First-principles data

## Ge-H bond cleavage of cluster GeH2(SiH3)-H (SiGe model) by acid hydrolysis, H3O⁺(aq), 3 extra explicit H2O, [etchant] = 1 M, direct route, no adduct
ωB97M-V/C-PCM//B3LYP-D4 results
remark: this method missed its lab check; the change with temperature is unreliable; ωB97M-V's barriers for Ge and SiGe are far above those from measured etch rates
lg(k/s⁻¹) per bond from Eyring theory at 80 °C and c(etchant) = 1 mol/L: -10.5
lg(k/s⁻¹) per bond from Eyring theory at 160 °C and c(etchant) = 1 mol/L: -7.7

## AlF3, recoiling F atom, α-AlF3 structure, bonded to 2 Al, 176-atom cell at 0 K, kicked about 3° off [11-20], 39° from pointing at a bonded neighbour, on a line that passes 0.2 Å from the F atom 4.8 Å ahead, one trajectory after a recoil of 22.6 eV
r²SCAN molecular dynamics results
ΔE_pot at 30.58 fs (relative to the pristine crystal): 12.50 eV
ΔE_pot at 45.57 fs (relative to the pristine crystal): 15.52 eV
ΔE_pot at 69.64 fs (relative to the pristine crystal): 15.50 eV
ΔE_pot at 101.99 fs (relative to the pristine crystal): 13.18 eV
ΔE_pot at 153.45 fs (relative to the pristine crystal): 13.23 eV
ΔE_pot at 226.74 fs (relative to the pristine crystal): 11.50 eV

## one Zr atom on suspended single-layer 1T-TiS2 with a closest-spaced pair of V_S, one per face
r²SCAN+rVV10 results
remark: this method missed its lab check; the empty opening is metastable; at its deepest site the atom has taken the place of one Ti, which it pushed off; a lower state that displaces an atom of the sheet isn't counted
depth of the deepest binding site below the free-atom energy (positive if bound): 6.90 eV
ΔE at the most stable site vs. bulk Zr: -0.94 eV
energy change from an adatom on the pristine sheet to the most stable site: -0.52 eV

## AlN (aluminium nitride), Ge_{Al}-H_{i} pair, charge -1, spin 1/2, about Cs symmetry, nucleus: Al with 4 N at 1.85 to 1.90 Å, 3.18 Å from the atom with the most spin
hybrid DFT (HSE06) results
remark: this charge is never the stable one; the isotropic part lacks core polarization
isotropic hyperfine parameter a for ²⁷Al: -5.92 MHz
²⁷Al anisotropic hyperfine constant b (A∥ = a + 2b): -0.30 MHz